When the gas-phase dissociation Si(nBu)F3⁻ → SiF3 + nBu⁻ is calculated with ωB97M-V//ωB97X-D3(BJ) (remark: not checked against measurements; the ion is at best metastable; a dipole-bound anion wouldn't show in this basis), the ΔE of dissociation at 0 K is 3.38 eV.
We ran LDA on Mg-doped polar orthorhombic HfO2 (Pca2₁) with Mg on 3.12% of cation sites and charge-compensating vacancies on 1.56% of O sites ((001) layer biaxially strained by -1%, one Hf31MgO63 quasirandom cell, no configurational averaging) (remark: not checked against measurements) and found that its a lattice parameter is 5.122 Å, its lattice parameter b is 4.925 Å and its lattice parameter c is 5.043 Å.
We ran CCSD(T)//ωB97X-D3(BJ) on dissociative ionization of gaseous GaO(OH) by electron impact to give GaO + OH⁺ + 2 e⁻ (remark: not checked against measurements) and found that its thermochemical threshold at 0 K is 16.77 eV.
We ran DD-RSH-CAM on As on Sn's site in rutile SnO2 (P42/mnm) and found that its nearest-neighbor As-O distance (charge state +1) is 1.87 Å and its As off-site displacement, q = +1 is 0.00 Å.
We ran DD-PBE0 on HSE06 geometries on interstitial Zr in monoclinic ZrO2 (P21/c) (charge +1, spin 1/2, about C1 symmetry, nucleus: O with 5 Zr at 2.16 to 2.44 Å and 1 O at 2.45 Å, 2.44 Å from the atom with the most spin) and found that its ¹⁷O isotropic hyperfine coupling constant is -10.2 MHz, its anisotropic ¹⁷O hyperfine coupling constant b (A∥ = a + 2b) is -0.87 MHz, its C_Q(¹⁷O) is -2.25 MHz and its atomic spin population (Voronoi partitioning) is 0.009 electrons.
When Gd-substituted Pbca ZrO2 (antipolar orthorhombic), Gd/(all cations) = 6.25%, compensating O vacancy site fraction = 1.56% (film constrained in plane to the (111) net of the polar phase, biaxially strained by +1%, own lowest-energy orientation, alloy modeled by one Zr30Gd2O63 SQS) is calculated with r2SCAN+rVV10, the mean Bader charge on Gd atoms is 2.20 e, the mean Bader charge on Zr atoms is 2.69 e and the mean Bader charge on O atoms is -1.35 e.
When the reaction P=O + H2O → P(OH)-OH of one molecule with one P=O bond in phosphorus-doped oxide (PSG) with 1 P per 8 Si (Si32P4O74 cell) (at one 1.46 Å bond picked as typical, with the attacked P bonded to 4 O, and the double bond's O to 1 P, at the transition state) is calculated with r2SCAN+rVV10 (remark: the glass is a bond-switching model), the QTAIM charge of the attacked P center is 3.73 e, the partial charge on the double bond's oxygen from Bader analysis is -1.42 e, the Bader charge on the O atom of the molecule is -1.27 e and the net Bader charge on the transferring H is 0.64 e.
When LuIrSn (P-62m) (r2SCAN structure) is calculated with r2SCAN+SOC + Boltzmann transport with a constant mean free path (remark: not checked against measurements), the three-axis-averaged transverse orbital Δρ/ρ(0) at Bℓ = 100 T nm (ℓ the mean free path) is 1.5 %, the three-axis-averaged transverse orbital Δρ/ρ(0) at Bℓ = 1000 T nm (ℓ the mean free path) is 33 %, the relative resistivity change from orbital motion in a longitudinal magnetic field, averaged over three axes at Bℓ = 100 T nm is 0.68 % and the relative resistivity change from orbital motion in a longitudinal magnetic field, averaged over three axes at Bℓ = 1000 T nm is 13 %.
We ran RPBE//rev-vdW-DF2 on *HCHO → *HCO + *H on the Ni/Si-terminated NiSi(111) facet (remark: not checked against measurements) and found that its reaction energy E_rxn, non-interacting separate adsorbates is -0.02 eV.
We ran RPBE//r2SCAN+rVV10 on the etch step (*O)3SiF + HCOOH(g) → (*O)2SiF(OCHO) + *OH (HCOOH breaking the Si-O back bond) on amorphous SiO2 with a surface OH density of 4.1 nm⁻² (reacting Si: initial d(Si-F) = 1.59 Å, d(Si-O) = 1.60, 1.61, 1.63 Å, 1.63 Å bond broken, 1.45 nm² supercell) (remark: r2SCAN+rVV10 missed its lab check on barriers; one patch of a glass that a learned potential made; one site of one small amorphous model; the reference surface relaxed to a lower form; the surface is metastable, as it has a lower form) and found that its forward barrier from the adsorbed state is 1.24 eV, its saddle-point energy relative to the separated-reactant asymptote is 1.20 eV and its E_a (reverse) is 1.68 eV.
When anatase (TiO2)_8 containing 1 substitutional Sn at Ti positions (at zero stress) is calculated with PBEsol (remark: the same calculation in r2SCAN+rVV10 missed its lab check; these methods wrongly put other TiO2 phases below rutile), the energy relative to rutile is -33.6 meV per formula unit.
We ran a mean-field microkinetic model on RPBE//rev-vdW-DF2 (worse than guessing on published processes) on thermal ALD of PtSi on Si-terminated PtSi(011) (axes b < a < c) from Pt(MeCp)(CH3)3, then Si2Cl6, then H2 (doses: 10 Pa for 2 s then 100 Pa for 10 s then 100 Pa for 10 s, with 5 s purges) (remark: this model missed its lab check; growth from the precursor alone may be false; the model has no sink for the precursor's carbon, so any that stays limits growth; saturation is unsure, as dense layers rebuild the surface; no growth of PtSi; that may be false, as this functional puts deposition too far uphill) and found that its net Pt atom uptake per ALD cycle at 100 °C is 0.00 atoms/nm², its net Si atom uptake per ALD cycle at 100 °C is 0.00 atoms/nm², its net Pt atom uptake per ALD cycle at 200 °C is 0.00 atoms/nm², its net Si atom uptake per ALD cycle at 200 °C is 0.00 atoms/nm², its net Pt atom uptake per ALD cycle at 300 °C is 0.00 atoms/nm² and its net Si atom uptake per ALD cycle at 300 °C is 0.00 atoms/nm².
When Sc on Mg's site in MgO (Fm-3m) (in its lowest form at each charge) is calculated with HSE06 (remark: the supercell may bias an open shell's anisotropy; not checked against measurements), the thermodynamic transition level ε(+1/0) relative to the valence band maximum at a hydrostatic volumetric strain of -1.5% is 6.295 eV, the thermodynamic transition level ε(+1/0) relative to the valence band maximum at a hydrostatic volumetric strain of +1.5% is 6.235 eV, the (+1/0) transition level above the valence band maximum under -2% biaxial (001) in-plane strain, for the lowest-energy orientation is 6.246 eV, the (+1/0) transition level above the valence band maximum under +2% biaxial (001) in-plane strain, for the lowest-energy orientation is 6.131 eV, the (+1/0) charge transition level above the VBM at -1% strain under uniaxial stress along [110], most favorable defect orientation is 6.238 eV and the (+1/0) charge transition level above the VBM at +1% strain under uniaxial stress along [110], most favorable defect orientation is 6.190 eV.
We ran r2SCAN ΔSCF on r2SCAN+rVV10 geometries on a C atom (bonded to O and 2 C, and to O of the surface) of intact adsorbed hexafluoroacetylacetone (enol) on monoclinic HfO2(-111) hydroxylated to 2.3 bridged and 2.3 terminal OH groups/nm² (surface coverage 0.76 nm⁻²) (remark: its lab check passed, but had no case like this; at best metastable, as a reacted form is lower; a bond of the surface opens) and found that its C 1s binding energy (referenced to the vacuum level of the adsorbate-free surface, calibrated to one measured line) is 294.12 eV.
We ran PBEsol ΔSCF on r2SCAN+rVV10 geometries on a C atom (bonded to 3 H and C; C-C 1.52 Å) of intact adsorbed acetylacetone (enol) on adsorbate-free (111) surface of CoSi2 with Si/Co/Si as its top three atomic layers (surface coverage 0.91 nm⁻²) (remark: its lab check passed, but had no case like this) and found that its BE(C 1s) relative to the Fermi edge with single-line experimental calibration is 284.32 eV.
When Cu_i at a pure-edge threading dislocation with b = 1/3⟨11-20⟩ in GaN (P63mc, hexagonal) (Burgers vector 1/3⟨11-20⟩, line along [0001], glide plane (1-100), core structure: 5/7 ring, one defect per 10.4 Å of line) is calculated with HSE06 on r2SCAN geometries (remark: the same calculation in r2SCAN missed its lab check in Si), the binding energy to the dislocation in charge state +1 (positive = attractive) is 3.37 eV.
When the reaction N-H* + MoO2Cl2 → N-MoO2Cl* + HCl at a full inhibitor layer of methanesulfonic acid (bound by MeSO3H + NH2* → CH3SO3* + NH3; 3.4 per nm²), less one molecule per cell, on amorphous Si3N4 with surface densities of 4.3 NH2 and 4.3 NH per nm² (supercell area 1.16 nm², p_gas = 10 Pa) is calculated with transition-state theory on HSE06-D3(BJ)//r2SCAN+rVV10 (remark: not checked against measurements; its edge-sharing tetrahedra may be unusually reactive; one patch of a glass that a learned potential made; the slab has a lower form; with estimated vibrations), the Arrhenius activation energy at 400 °C, relative to the adsorbed state is 1.58 eV, the log10 of the first-order rate constant for reaction of the adsorbed species, in s⁻¹, at 400 °C is 1.4, the log10(k_−1/s⁻¹) for the reverse step at 400 °C is 7.4, the log10 of the rate coefficient for desorption of the gaseous product in s⁻¹ at 400 °C is 13.1 and the log10 γ (γ = reaction probability per collision) at 400 °C is -7.5.
When an isolated neutral Ga–Ga atom pair (head-on impact, CM-frame energies, lowest electronic state obtained) is calculated with scalar-relativistic PBE0 (remark: not checked against measurements), the distance of closest approach r_0 at E = 1000 eV is 0.568 Å and the distance of closest approach r_0 at E = 3000 eV is 0.3962 Å.
We ran PBEsol on O_i in an amorphous-SiO2 stack bounded by Ru(0001) electrodes, with 1.1 more O atoms per nm² (at interface 1, 1.2 Å away from the last atomic plane of the electrode, 10.5×10¹³ cm⁻²) (remark: one site in one model; not checked against measurements) and found that its formation energy with the electron reservoir at the electrode Fermi level and O2 molecules as the atomic reservoir is -3.27 eV.
We ran ωB97M-V//PBE0-D3(BJ) on gaseous ReF3 and found that its energy of the quintet relative to the triplet is 25.5 kJ/mol and its energy of the broken-symmetry singlet relative to the triplet is 38.3 kJ mol⁻¹.
When an In atom (neighbours O at 2.07, 2.10, 2.11, 2.19 and 2.23 Å; nearest metal In at 3.22 Å; 2.44 Å from the defect) at interstitial H (charge +1; as a hydroxyl; nearest metals In at 2.4 Å, Ga at 2.6 Å, In at 2.7 Å, In at 2.9 Å and Ga at 3.2 Å) in amorphous In-Ga oxide (In:Ga = 3:1) is calculated with HSE06 ΔSCF on r2SCAN geometries (remark: not checked against measurements; a learned potential made the glass; without the cell's charged background, about 0.2 eV higher per unit of positive charge), the XPS chemical shift ΔE_b of the In 3d level relative to its mean in the defect-free film is 0.71 eV.
When a hydroxyl's O at interstitial H (charge +1) in a-InGaZnO (In:Ga:Zn = 1:1:2) is calculated with LAK with a full core hole on r2SCAN geometries (remark: such values missed their lab check; a learned potential made the glass; some sites include a lasting rearrangement of the glass), the O K-edge onset shift relative to the same atom without the defect, averaged over the 3 sites bonded to 1 Ga and 1 Zn is 1.81 eV, the O K-edge onset shift relative to the same atom without the defect, averaged over the 4 sites bonded to 2 In and 1 Zn is 1.93 eV, the O K-edge onset shift relative to the same atom without the defect, averaged over the 3 sites bonded to 1 In and 2 Zn is 1.99 eV, the 16-site average of the O K-edge NEXAFS centroid shift with respect to the same atom in the defect-free cell is 0.91 eV, the first-moment (centroid) shift ΔE of the O K-edge absorption versus the same atom in the defect-free host, lowest of 16 sites is 0.33 eV and the O K-edge absorption centroid shift relative to the same atom without the defect, maximum over 16 sites is 1.25 eV.
We ran LC-ωPBE-D3(BJ)/SMD//B3LYP-D4 on the aqueous oxidation of the Ge-H bond of GeH(GeH3)2-H (a cluster model of germanium) by H2O2 with NH3 (one-step oxidation mechanism, with 3 additional explicit waters, etchant as a preformed complex at 1 M) (remark: this method missed its lab check; B3LYP-D4 and ωB97M-V disagree, so the saddle may be misplaced; ωB97M-V's barriers for Ge and SiGe are far above those from measured etch rates) and found that its Gibbs free energy of activation ΔG‡ at 25 °C for the greatest climb from the reactants or any previously reached minimum is 174.7 kJ mol⁻¹ and its log10 k (Eyring, per bond, k in s⁻¹, 25 °C, 1 M preassociated etchant) is -17.8.
We ran ωB97X-D3(BJ) on the prereaction complex for gas-phase formation of Co(C2H5)I(CO)3 from Co(CO)3 and CH3CH2I by oxidative addition (OA) (doublet state) and found that its C–I distance (bond broken in the reaction) is 2.14 Å, its Mayer bond index of the C-I bond that the reaction cleaves is 0.99, its r_Co–C (bond formed during the reaction) is 3.64 Å, its Mayer bond order (MBO) of the Co–C bond created during the reaction is 0.00, its r_Co–I (bond formed during the reaction) is 2.51 Å and its Mayer bond order (MBO) of the Co–I bond created during the reaction is 0.57.
We ran HSE06 (partly with r2SCAN force constants) + T-matrix and Boltzmann transport on carbon incorporated on the oxygen sublattice (C_O) in α-Ga2O3 (R-3c, rhombohedral) (1E20 defects/cm3 of charge +4, C shifted off its lattice site (interstitial-like, adjacent vacancy), no phonon scattering by carriers, direction-averaged) (remark: the same calculation in r2SCAN missed its lab check on dopants that give free carriers; the defect's scattering is probably a little low) and found that its drop in κ_lat at T = 300 K is 39 % and its added lattice thermal resistivity Δ(1/κ_L) at 300 K is 43 m K/kW.
We ran r2SCAN on Cl substituting for Ru at the coincidence interface of RuAl(110) with Ti(0001) (substituting on the most compressed Ru site, one solute atom per 1.26 nm², matched at 10:18 surface cells, rotated by 5.3°, Ti strained by -2.2% and -4.2%) (remark: not checked against measurements; an idealized interface, with no sites tried inside the Ti; a lower structure may exist; a lower, rearranged form isn't counted) and found that its impurity segregation energy with respect to a substitutional lattice site in bulk RuAl (negative if bound) is -0.03 eV.
We ran r2SCAN+rVV10 with PBEsol's Born charges and ε∞ on a TiO2/ZrO2 superlattice (rutile phase, (101) stacking) (period of 2 + 1 cation planes, zero-stress cell, P21/c symmetry, axes of the ideal rutile cell, single domain, constant strain, T = 0 K) (remark: this method missed its lab check; the rutile cell can't hold a distortion that may lower it; undoped rutile TiO2 comes out much too soft) and found that its out-of-plane ε_r between E = ±1 MV/cm is 93.8, its induced polarization perpendicular to the layers at E = 1 MV/cm is 8.21 μC/cm2 and its energy stored per unit volume at 1 MV/cm along the layer normal is 4.11 J/cm³.
We ran scalar-relativistic MP2 on an isolated pair of neutral P and V atoms (lowest electronic state found, relative to the separate atoms) (remark: not checked against measurements; less sure, as one determinant describes the pair poorly) and found that its interaction potential at an internuclear distance of 1.1 Å is 40.54 eV.
When a surface Re atom (bonded to 9 Re; level with the surface's top heavy atom; one of 16 alike) of bare Re(0001) is calculated with r2SCAN on r2SCAN+rVV10 geometries, the Bader charge on Re in the ground state is -0.07 e and the Q_Bader of Re (final state, incl. core-hole charge) is -0.53 e.
When wurtzite-structure Al0.67Sc0.33N with 8.33% of its cation sites occupied by Y ((0001)-oriented film at +3% epitaxial strain, biaxial, one Al28Sc16Y4N48 special quasirandom structure, uniform switching through the hexagonal layered (h-BN-type) phase) is calculated with r2SCAN (remark: the same calculation in r2SCAN+rVV10 missed its lab check; real films switch at far lower fields), the E_c,int from the path's maximum slope, forward direction is 11.0 MV/cm and the backward-switching intrinsic E_c, from the steepest gradient of the energy–polarization path is 11.2 MV/cm.
We ran r2SCAN+rVV10//rev-vdW-DF2 on Ti(cyclo[CCHCHCHCH])Cl3 adsorbed on Si-terminated C49-TiSi2(021) (axes a < c < b) (remark: the same calculation in rev-vdW-DF2 missed its lab check) and found that its reaction energy to form it from solid titanium and gaseous CH4, HCl and H2 is 0.62 eV.
We ran transition-state theory on r2SCAN+rVV10 on the reaction Si-N + NH3 → Si-NH2 + H-N of one molecule with one Si-N bond in Si44N62H26 supercell representing amorphous SiN:H with 20 at% H (cleavage of one 1.78 Å bond selected for a low-lying TS, attacked Si coordinated to 1 H and 3 N, departing N to 3 Si at 107° and 120° relative to the cleaved bond) (remark: not checked against measurements; the glass is a bond-switching model; may be several orders of magnitude too high; rough, as the saddle's unstable mode wasn't resolved; no tunnelling or back reaction) and found that its log₁₀ of the elementary-step rate constant in s⁻¹ once the molecule has reached the bond, at 25 °C is 11.0 and its decadic logarithm of the rate in s⁻¹, normalised per bond, with the dissolved molecules in equilibrium with 1 bar of gas at 25 °C is -3.5.